First-principles data

Within r²SCAN, a N vacancy paired with a Hf-on-Si substitution in β-silicon nitride in P6$_3$/m (energetically preferred configuration in each charge state) (remark: not checked against measurements) is found to have a P$_{min}$ (q = +1, E$_F$ at VBM), lowest principal value of the elastic dipole tensor P$_{ij}$ (P > 0 for expansion) of 2.3 eV, a P$_2$ (principal elastic dipole components ordered P$_1$ ≤ P$_2$ ≤ P$_3$, positive = expansive), q = +1, E$_F$ = E$_{VBM}$ of 9.2 eV and a highest elastic dipole principal value for the defect with charge +1, Fermi level at the top of the valence band (expansion positive) of 13.7 eV.

Within r²SCAN, As on C's site next to interstitial C in C in Fd-3m (in its lowest form at each charge) is found to have a minimum principal component of the elastic dipole tensor for q = 0 (positive = expansive) of 35.5 eV, a second-largest principal component of the elastic dipole tensor for charge state 0 (positive if the defect expands the lattice) of 47.9 eV and a highest principal component of the elastic dipole tensor, P$_{max}$ (charge state 0, positive for expansion of the host) of 96.0 eV.

Within r²SCAN, a Fe-on-Ga substitution in CuAu-I ordered In$_{0.5}$Ga$_{0.5}$As in P$\bar{4}$m2 (ordered phase of the alloy, minimum-energy defect configuration at each q) (remark: not checked against measurements) is found to have a minimum principal component of the elastic dipole tensor for q = 0 (positive = expansive) of -1.1 eV, a second-largest principal component of the elastic dipole tensor for charge state 0 (positive if the defect expands the lattice) of -0.5 eV and a highest principal component of the elastic dipole tensor, P$_{max}$ (charge state 0, positive for expansion of the host) of -0.5 eV.

A N antisite on the O site paired with a B-on-Si substitution in sinoite (disilicon dinitride oxide) (energetically preferred configuration in each charge state) was studied in r²SCAN (remark: the supercell may bias an open shell's anisotropy; not checked against measurements), where its P$_{min}$ (q = +1, E$_F$ at VBM), lowest principal value of the elastic dipole tensor P$_{ij}$ (P > 0 for expansion) equals -6.0 eV, its P$_2$ (principal elastic dipole components ordered P$_1$ ≤ P$_2$ ≤ P$_3$, positive = expansive), q = +1, E$_F$ = E$_{VBM}$ equals -2.6 eV and its highest elastic dipole principal value for the defect with charge +1, Fermi level at the top of the valence band (expansion positive) equals 0.4 eV.

Within DD-r2SCAN, a F vacancy paired with an Y-on-Ca substitution in cubic calcium fluoride (energetically preferred configuration in each charge state) (remark: not checked against measurements) is found to have a minimum principal component of the elastic dipole tensor for q = 0 (positive = expansive) of 1.6 eV, a second-largest principal component of the elastic dipole tensor for charge state 0 (positive if the defect expands the lattice) of 1.6 eV and a highest principal component of the elastic dipole tensor, P$_{max}$ (charge state 0, positive for expansion of the host) of 2.2 eV.

Within DD-r2SCAN, an Y-on-Al substitution paired with a Sc-on-Al substitution in w-aluminum nitride (energetically preferred configuration in each charge state) (remark: not checked against measurements) is found to have a P$_{min}$ (q = -1, E$_F$ at VBM), lowest principal value of the elastic dipole tensor P$_{ij}$ (P > 0 for expansion) of 21.6 eV, a P$_2$ (principal elastic dipole components ordered P$_1$ ≤ P$_2$ ≤ P$_3$, positive = expansive), q = -1, E$_F$ = E$_{VBM}$ of 34.5 eV and a highest elastic dipole principal value for the defect with charge -1, Fermi level at the top of the valence band (expansion positive) of 37.7 eV.

The H interstitial paired with an Y-on-Hf substitution in monoclinic hafnium oxide in P2$_1$/c (energetically preferred configuration in each charge state) was studied in r²SCAN (remark: not checked against measurements), where its minimum principal component of the elastic dipole tensor for q = 0 (positive = expansive) equals 5.5 eV, its second-largest principal component of the elastic dipole tensor for charge state 0 (positive if the defect expands the lattice) equals 9.7 eV and its highest principal component of the elastic dipole tensor, P$_{max}$ (charge state 0, positive for expansion of the host) equals 15.1 eV.

A native O interstitial paired with a La-on-Al substitution in sapphire (alumina) (energetically preferred configuration in each charge state) was studied in HSE (remark: not checked against measurements), where its minimum principal component of the elastic dipole tensor for q = 0 (positive = expansive) equals 28.3 eV, its second-largest principal component of the elastic dipole tensor for charge state 0 (positive if the defect expands the lattice) equals 45.9 eV and its highest principal component of the elastic dipole tensor, P$_{max}$ (charge state 0, positive for expansion of the host) equals 55.7 eV.

The H interstitial paired with a Sc-on-Ga substitution in alpha-gallium nitride (energetically preferred configuration in each charge state) was studied in HSE (remark: not checked against measurements), where its P$_{min}$ (q = +1, E$_F$ at VBM), lowest principal value of the elastic dipole tensor P$_{ij}$ (P > 0 for expansion) equals 7.7 eV, its P$_2$ (principal elastic dipole components ordered P$_1$ ≤ P$_2$ ≤ P$_3$, positive = expansive), q = +1, E$_F$ = E$_{VBM}$ equals 10.9 eV and its highest elastic dipole principal value for the defect with charge +1, Fermi level at the top of the valence band (expansion positive) equals 13.4 eV.

The K interstitial paired with a C-on-Si substitution in α-quartz silica (energetically preferred configuration in each charge state) was studied in HSE (remark: depends on the cell's size; not checked against measurements), where its P$_{min}$ (q = +1, E$_F$ at VBM), lowest principal value of the elastic dipole tensor P$_{ij}$ (P > 0 for expansion) equals -7.6 eV, its P$_2$ (principal elastic dipole components ordered P$_1$ ≤ P$_2$ ≤ P$_3$, positive = expansive), q = +1, E$_F$ = E$_{VBM}$ equals -6.0 eV and its highest elastic dipole principal value for the defect with charge +1, Fermi level at the top of the valence band (expansion positive) equals 2.0 eV.

Within r²SCAN, the H interstitial paired with a Ca-on-Y substitution in cubic yttrium oxide (energetically preferred configuration in each charge state) (remark: not checked against measurements) is found to have a minimum principal component of the elastic dipole tensor for q = 0 (positive = expansive) of 1.6 eV, a second-largest principal component of the elastic dipole tensor for charge state 0 (positive if the defect expands the lattice) of 3.5 eV and a highest principal component of the elastic dipole tensor, P$_{max}$ (charge state 0, positive for expansion of the host) of 6.0 eV.

A Mn-on-B substitution in zinc-blende boron arsenide (energetically preferred configuration in each charge state) was studied in HSE (remark: not checked against measurements), where its P$_{min}$ (q = +1, E$_F$ at VBM), lowest principal value of the elastic dipole tensor P$_{ij}$ (P > 0 for expansion) equals 11.3 eV, its P$_2$ (principal elastic dipole components ordered P$_1$ ≤ P$_2$ ≤ P$_3$, positive = expansive), q = +1, E$_F$ = E$_{VBM}$ equals 11.9 eV and its highest elastic dipole principal value for the defect with charge +1, Fermi level at the top of the valence band (expansion positive) equals 21.9 eV.